* gas-phase reaction BiMe → Bi + Me: ωB97M(2)//PBE0-D3(BJ) (remark: not checked against measurements) bond dissociation enthalpy at 298 K 169.8 kJ/mol
* bilayer of a-HfO2 on top of a-SiO2, O atom (bonded to 1 Si at 1.62 Å and 2 Hf at 2.20 to 2.22 Å; 2.5 Å from the defect's centre; 0.2 Å into the amorphous HfO2 from the interface) at an O vacancy with added F (charge -1; 1.6 Å into the amorphous HfO2 from the interface) in a stack: r2SCAN ΔSCF on HSE06 geometries (remark: atoms' shifts narrowly missed their lab check; one small model of the interface; includes a wider rearrangement of the stack; atoms move off their sites) O 1s binding energy shift relative to the average inside the defect-free amorphous HfO2 0.32 eV
* clean α-Al2O3(0001) slab, C atom (bonded to 3 H and C; one of 2 alike) of intact adsorbed GaEt3, coverage 0.73 per nm²: r2SCAN+rVV10 (remark: at best metastable, as a reacted form is lower) interatomic distance between bonded C and H atoms 1.09 Å, length of the C–C bond 1.54 Å, height above the topmost non-hydrogen atom of the adsorbate-free surface 3.0 Å
* the gas-phase ion-pair formation e⁻ + HfCl(NMe2) → Hf(NMe2)⁺ + Cl⁻ + e⁻: r2SCAN-D4//ωB97X-D3(BJ) (remark: not checked against measurements; the spin-orbit correction may lower a closed shell slightly too much) minimum energy thermochemically required for the reaction at 0 K 7.65 eV
* gas-phase addition of SiH4 to MoOCl3 to form MoH(SiH3O)Cl3: PW6B95-D3(BJ)//ωB97X-D3(BJ) (remark: not checked against measurements) ΔH‡ (298 K, doublet path, vs. separated reactants) 62.2 kJ/mol
* aqueous oxidation of the Si-Si bond of SiH2(OH)-SiH2BH3⁻ (a cluster model of boron-doped silicon) by H2O2, 3 further explicit waters, etchant at 1 mol/L, an alternative to the lowest path found, multistep oxidation: ωB97M-V/SMD//B3LYP-D4 (remark: this method missed its lab check) Gibbs free energy barrier at 25 °C (largest rise from the reactants or any preceding minimum) 124.4 kJ/mol
* amorphous In-Ga-Zn oxide (In:Ga:Zn = 1:3:6), O atom (neighbours Ga at 1.84 Å (which has 4 O), Zn at 1.89 Å (3 O), In at 2.06 Å (5 O); 2.56 Å from the defect) at an O vacancy (charge +2; the missing O was bonded to 1 In and 3 Zn; nearest metals Zn at 2.2 Å, In at 2.4 Å, Zn at 2.8 Å, Ga at 3.0 Å and Zn at 3.0 Å), 1 eV broadening, energy scale calibrated to ZnO's measured peak: r2SCAN with a full core hole (remark: such values missed their lab check; a learned potential made the glass) O K-edge onset energy (σ = 0.25 Mb) 532.26 eV, spectral centroid E_c of the oxygen K-edge absorption in the range 528 to 548 eV 538.48 eV, E_peak (O K-edge XAS, peak 1 of 3) 533.9 eV, energy of the 2nd of 3 maxima in the oxygen K-edge X-ray absorption spectrum 537.2 eV, O K-edge absorption peak energy (3rd of 3 peaks) 541.7 eV
* prereaction complex for gas-phase formation of W(HCOO)Cl4 and HCl from WCl5 and HCOOH by protonolysis, doublet: r2SCAN-D4//ωB97X-D3(BJ) (remark: not checked against measurements; strong spin-orbit coupling is left out) enthalpy relative to the separated reactants at 298 K -85.4 kJ/mol
* Nd-doped monoclinic HfO2 (P21/c) with Nd on 6.25% of cation sites and charge-compensating vacancies on 1.56% of O sites, clamped to the polar phase's (001) plane at +2% biaxial strain, in its own lowest orientation, one quasi-random Hf30Nd2O63 cell: HSE06 on r2SCAN+rVV10 geometries (remark: not checked against measurements; 4f levels left out) calculated energy gap (counting any defect levels) 4.98 eV
* monoclinic (P21/c) ZrO2 with Sc on 3.12% of the cation sites and Nb on 3.12% of the cation sites, stress-free, one quasi-random Zr30ScNbO64 cell: LDA (remark: not checked against measurements) energy relative to the polar orthorhombic Pca2_1 phase -40.5 meV per formula unit
* amorphous InGaZnO4 surface with OH at an areal density of 6.9 nm⁻², Si atom (bonded to 4 O, and to O of the surface) of intact adsorbed Si(OEt)4, coverage 0.86 per nm²: r2SCAN+rVV10 (remark: one small patch, and a learned potential made the glass; the surface is metastable, as it has a lower form; partly dissociated, with a bond stretched by over 18%; a bond of the surface opens) shortest Si–O bond 1.65 Å, longest Si–O bond length 1.93 Å, adsorbate–substrate bond distance d(Si–O) 1.69 Å, height above the topmost non-hydrogen atom of the adsorbate-free surface 1.1 Å
* the gas-phase dissociative ionization e⁻ + SnCl3Br → SnCl2Br⁺ + Cl + 2 e⁻: r2SCAN-D4//ωB97X-D3(BJ) (remark: not checked against measurements) minimum energy thermochemically required for the reaction at 0 K 12.06 eV
* F adatom defect in free-standing monolayer SnO: r2SCAN+rVV10 + spin-orbit coupling (remark: such values missed their lab check) (2−/−) double acceptor level above the valence band 4.05 eV, (2−/−) double acceptor level below the conduction band -0.65 eV, vacuum-aligned ε(-1/-2) -1.81 eV, (−/+) transition level above the valence band 1.12 eV, (−/+) transition level below the conduction band 2.29 eV, vacuum-aligned ε(+1/-1) -4.74 eV
* the second intermediate in the aqueous cleavage of the Si-Si bond of Si(SiH3)2(OH)-SiH3 (a cluster model of silicon) by NH2O⁻, 3 further explicit waters, etchant at 1 mol/L, associative path; at this point: with the bond broken and a new group on the center: B3LYP-D4/C-PCM length of the Si–Si bond to the leaving group 4.051 Å
* C5H10NO2(1+) (solvent: water), singlet, protonated at amine N and carboxyl O; ligand, in any protonation state: L-prolinate: ωB97M-V/SMD//B3LYP-D4 with no outer waters E(HOMO) -11.208 eV, E_LUMO (possibly a diffuse state) 0.874 eV, Gibbs energy of solvation in a continuum solvent -282.9 kJ/mol, μ about the COM 5.20 D
* gaseous PtF5⁺, triplet, cation of: platinum pentafluoride: r2SCAN-D4//ωB97X-D3(BJ) electronic spin-state splitting E_quintet − E_triplet 0.89 eV
* Sc substituting for Mo in free-standing monolayer 2H-MoTe2: r2SCAN+rVV10 (remark: such values missed their lab check) (−/0) acceptor level above the valence band 0.59 eV, (−/0) acceptor level below the conduction band 0.59 eV, vacuum-aligned ε(0/-1) -4.49 eV, (2−/−) double acceptor level above the valence band 1.25 eV, (2−/−) double acceptor level below the conduction band -0.08 eV, vacuum-aligned ε(-1/-2) -3.82 eV
* c-BN, nitrogen-site oxygen, net spin 1 μB at charge 0 and 0 μB at charge -1: DD-r2SCAN (remark: one charge is never the lowest (negative U)) ΔQ (0/-1) 2.04 amu^½ Å, peak atomic displacement for the 0/-1 charge-state pair 0.54 Å
* gaseous CoClBr2, name: dibromochlorocobalt: ωB97M-V//ωB97X-D3(BJ) (remark: not checked against measurements) vertical ionization potential 10.50 eV, AEA 4.65 eV
* vacuum-separated Hf0.5Zr0.5O2 (110) slab containing 8 cation planes and constructed from the non-centrosymmetric orthorhombic structure (space group Pca2_1), polar axis c, Hf and Zr in alternate planes, with 4 H2O taken up on each face per 37 Å² cell: r2SCAN+rVV10 (remark: not checked against measurements) E − E_ref (ref.: bulk monoclinic P21/c with isolated H2O at 0 K) -156.8 meV per cation, E(parent bulk) − E(monoclinic P21/c bulk) 39.3 meV per cation
* layered hexagonal (held flat) GaN with Nd on 33.3% of the cation sites, stress-free, one quasi-random Ga32Nd16N48 cell: HSE06 on r2SCAN+rVV10 geometries (remark: this method missed its lab check; 4f levels left out) calculated energy gap (counting any defect levels) 2.12 eV
* baddeleyite-type HfO2, hafnium-site iridium, net spin 1 μB at charge -4 and 0 μB at charge -5, in a metastable form at charge -4: DD-r2SCAN (remark: it has rearranged away from the named sites; one charge is never the lowest (negative U); an unsure charge correction; such values missed their lab check) E_em^vert (e⁻ capture, initial q = -4) 0.43 eV, optical ionization energy (vertical) for electron detrapping from charge -5 2.71 eV
* gaseous chlorodimethylindium (InMe2Cl), In atom (bonded to 2 C and Cl), isolated molecule: r2SCAN ΔSCF on r2SCAN+rVV10 geometries (remark: its lab check passed, but lacked some of these elements) XPS chemical shift of In 3d5/2 referenced to In bound to 3 C in gaseous In(CH3)3 0.99 eV, initial-state part of the In 3d5/2 shift (relative to In bonded to 3 C in gaseous InMe3) 0.95 eV, final-state (screening) part of the In 3d5/2 shift (relative to In bonded to 3 C in gaseous InMe3) 0.04 eV
* non-crystalline In–Ga–Zn oxide with [In]:[Ga]:[Zn] = 1:1:4, O atom (neighbours Ga at 1.87 Å (which has 4 O), Zn at 2.04 Å (4 O), In at 2.18 Å (5 O), Zn at 2.23 Å (5 O)), defect-free, quenched sample 3: LAK ΔSCF on r2SCAN geometries (remark: not checked against measurements; a learned potential made the glass) O 1s core-level shift (CLS) from the mean O binding energy in the pristine film 0.09 eV
* gaseous AlCl2(OEt)⁻, doublet, anion of: dichloro(ethoxo)aluminium: ωB97X-D3(BJ) Hirshfeld atomic charge of Al 0.16 e, Hirshfeld charge per Cl atom -0.36 e, Hirshfeld charge of the OEt ligand -0.43 e, Hirshfeld spin population on the Al atom 0.79, unpaired spin population on each chlorine from Hirshfeld analysis 0.07, spin population on the ethoxido ligand from Hirshfeld analysis 0.06
* the gas-phase reaction InEt3 → InEt2 + Et: a collision-limit estimate on ωB97M(2)//PBE0-D3(BJ) (remark: not checked against measurements) log10 of an upper bound on the high-pressure rate constant in s⁻¹ at 200 °C -7.0, log10 of an upper bound on the high-pressure rate constant in s⁻¹ at 300 °C -2.3, log10 of an upper bound on the high-pressure rate constant in s⁻¹ at 400 °C 1.0
* CoSi(100) slab with one Cl atom substituted at the Si site 3.0 Å below its Co/Si-terminated surface: rev-vdW-DF2 (remark: this method missed its lab check on pure metals; the clean slab may be magnetic) E_f(Cl_Si) vs. HCl(g) − 0.5 H2(g) and solid Si 4.42 eV
* aqueous species Cu(H2PO4)(H2O)5⁺, octahedral, doublet, ligand bound by 1 phosphoryl O, protonated at phosphoryl O ×2; ligand, in any protonation state: phosphate: ωB97M-V/SMD//B3LYP-D4 with no outer waters Wiberg bond order from Cu to the ligand's phosphoryl O 0.22, lowest Cu–OH2 Wiberg bond index 0.07, max. WBI(Cu–OH2) 0.18
* dissociation of adsorbed CH3NHCH2 into adsorbed CH3NHCH and H on W(110): rev-vdW-DF2 r(C···H) of the scissile bond in the transition structure 1.61 Å, imaginary frequency of the transition state (magnitude, rigid slab) 935 cm-1, transition-state net Bader charge of the adsorbate -0.71 e, ZPE correction to the forward barrier -0.17 eV
* B-Ta2O5, tantalum-site silicon: HSE06 (remark: not checked against measurements) highest stable charge state 3 e, lowest charge state that is stable -1 e
* methylated amorphous SiO2 with 2.8 Si-CH3/nm² and 1.4 OH/nm² (model of SiOCH), reaction Ru(C6H6)(chd) → Ru(C6H6)* + chd (with further changes of bonds; Ru(C6H6)(chd) = (benzene)(1,3-cyclohexadiene)ruthenium), 1.45 nm² cell: optB88-vdW//r2SCAN+rVV10 (remark: not checked against measurements; one patch of a glass that a learned potential made; other bonds change too; the slab may have a lower form) reaction energy from the separated reactants to the separated products 1.12 eV
* vapor-phase ion-pair formation reaction [CuF]2 + e⁻ → [CuF]⁺ + [CuF]⁻ + e⁻: ωB97M-V//ωB97X-D3(BJ) (remark: not checked against measurements; unsure, as CCSD(T) disagrees; the double hybrid and the other functionals disagree) minimum energy thermochemically required for the reaction at 0 K 10.94 eV